Computed values

Task: estimate the LDA result for substitutional Au on the Pt site (Au_Pt) in N2 O2 Pt1 (R-3m) (1 in 7).
Answer: net spin moment of the cell 1.003 μB and largest spin moment on one atom 0.343 μB

Q: What does PBEsol give for neutral H at an interstitial site (H_i) in Mn2 Rh1 Se4 (P1) (35-atom cell) (remark: doubtful: the result may have an error that comes from the set-up or the analysis)?
A: The net spin moment of the cell is 0.820 μB.

Q: What does PBEsol give for a neutral Cd vacancy (V_Cd) (site 4 of 4) in Cd4 Hg1 Se8 Zn3 (P3m1) (48-atom cell) (remark: doubtful)?
A: The net spin moment of the cell is 0.214 μB and the largest spin moment on one atom is 0.035 μB.

Q: What does r²SCAN give for substitutional Ge on the Al site (Ge_Al) (site 1 of 2) in Al2 Ga3 In2 P7 (R3m) (16.7% Ge) (remark: doubtful)?
A: The net spin moment of the cell is 0.250 μB and the largest spin moment on one atom is 0.039 μB.

Q: What does HSE06+D3(BJ)-ATM give for a neutral V-on-Mo antisite in MoVSe4 (P-6m2) (24-atom cell)?
A: The net spin moment of the cell is 4.988 μB and the largest spin moment on one atom is 1.278 μB.

Task: estimate the r²SCAN result for neutral Cu at an interstitial site (Cu_i) in Lu2 Te3 (R-3) (30-atom cell) (remark: doubtful).
Answer: net spin moment of the cell 0.115 μB and largest spin moment on one atom 0.019 μB

Q: What does PBEsol give for substitutional N on the O site (N_O) in Ir1 K4 O4 (C2/m) (1 in 16)?
A: The net spin moment of the cell is 9 μB.

Task: estimate the r2SCAN+rVV10 result for substitutional vanadium on the Y site in Ca1 O4 Y2 (Fd-3m) (1 in 16).
Answer: net spin moment of the cell 2 μB and largest spin moment on one atom 1.689 μB

Q: What does PBEsol give for substitutional P on the S site (P_S) (next to 3 Pt) in a sheet of Pt3 S2 Se6 V1 (1 in 6)?
A: The net spin moment of the cell is 1.903 μB and the largest spin moment on one atom is 0.855 μB.

Task: estimate the r²SCAN result for a neutral Ba vacancy (V_Ba) (12-fold site) in Ba2 O7 Ta2 (Cmcm) (44-atom cell).
Answer: net spin moment of the cell 2 μB and largest spin moment on one atom 0.161 μB

Q: What does r²SCAN give for a neutral Ti antisite on the Nb site (Ti_Nb) in F6 Nb1 Ti1 (Fm-3m) (32-atom cell)?
A: The net spin moment of the cell is 11 μB and the largest spin moment on one atom is 1.151 μB.

Q: What does optB86b-vdW give for substitutional Nb on the Si site (Nb_Si) in cubic perovskite SrSiO3 (1 in 8)?
A: The net spin moment of the cell is 0.998 μB and the largest spin moment on one atom is 0.767 μB.

Task: estimate the r2SCAN+rVV10 result for substitutional As on the Se site (As_Se) (next to 5 Ba and 1 Ca) in Ba3 Ca1 Se4 (Cmmm) (1 in 16).
Answer: net spin moment of the cell 1 μB and largest spin moment on one atom 0.611 μB

Q: What does LDA give for a neutral Sb vacancy (site 1 of 2) in ScBiSb2Te6 (Cm) (30-atom cell) (remark: doubtful: the moment doesn't fit the electron count, so bands are partly filled on this k-mesh)?
A: The net spin moment of the cell is 0.587 μB and the largest spin moment on one atom is 0.143 μB.

Task: estimate the SCAN+rVV10 result for V substituting for Al in MgAl2O4 (Cmcm) (1 in 12).
Answer: net spin moment of the cell 1.999 μB and largest spin moment on one atom 1.812 μB

Task: estimate the PBEsol result for a neutral Ti vacancy (V_Ti) (site 2 of 2) in Hf1 O6 Ti2 (Cm) (36-atom cell) (remark: doubtful: the moment doesn't fit the electron count, so bands are partly filled on this k-mesh).
Answer: net spin moment of the cell 3.795 μB and largest spin moment on one atom 0.537 μB

Task: estimate the PBEsol result for substitutional Ta on the Cu site (Ta_Cu) in delafossite CuAlO2 (R-3m) (6.25% Ta).
Answer: net spin moment of the cell 2 μB and largest spin moment on one atom 0.514 μB

Q: What does PBEsol give for N substituting for O in Cs2MoOBr5 (I4mm) (1 in 4) (remark: doubtful: the moment doesn't fit the electron count, so bands are partly filled on this k-mesh)?
A: The net spin moment of the cell is 2.747 μB and the largest spin moment on one atom is 0.408 μB.

Q: What does HSE06 give for substitutional I on the Te site (I_Te) (3-fold site) in Bi1 O4 Te1 (P1) (1 in 8) (remark: doubtful)?
A: The net spin moment of the cell is 0.000 μB and the largest spin moment on one atom is 0.000 μB.

Q: What does WC give for substitutional Au on the B site (Au_B) in cubic BAs (1 in 27)?
A: The net spin moment of the cell is 0.000 μB and the largest spin moment on one atom is 0.000 μB.

Q: What does optPBE-vdW give for substitutional vanadium on the Zn site in rock-salt ZnO (6.25% V) (remark: doubtful: the moment doesn't fit the electron count, so bands are partly filled on this k-mesh)?
A: The net spin moment of the cell is 2.594 μB and the largest spin moment on one atom is 2.310 μB.

Task: estimate the r2SCAN+rVV10 result for a neutral vanadium antisite on the Ag site in Ag2 K1 O4 V1 (I-42m) (32-atom cell).
Answer: net spin moment of the cell 3.926 μB and largest spin moment on one atom 1.686 μB

Q: What does HISS give for a neutral O vacancy (site 5 of 5) in Sr3CaFe4O12 (Amm2) (40-atom cell)?
A: The net spin moment of the cell is 34 μB and the largest spin moment on one atom is 3.897 μB.

Task: estimate the PBEsol result for substitutional Mo on the Re site (Mo_Re) in Li5 N4 Re1 (Pmmn) (1 in 4).
Answer: net spin moment of the cell 0.996 μB and largest spin moment on one atom 0.168 μB